* Rb₂Ag₂HfTe₄ [C2/m]: r²SCAN (remark: doubtful: the gap is so narrow that the bands may be crossed or inverted) calculated energy gap 0.1 eV
* Sr2CaBr6 [C2/m]: r2SCAN+D3(BJ) (remark: doubtful) directional harmonic mean hole mass ⟨1/mh*⟩⁻¹ 2.041 m0